Computed values

## amorphous InGaZnO4, In atom (bonded to 5 O at 2.05 to 2.18 Å), defect-free, quenched sample 5
r2SCAN meta-GGA results
remark: such values missed their lab check, which had only other elements; a learned potential made the glass
C_Q(¹¹⁵In): -99 MHz
electric field gradient asymmetry parameter: 0.54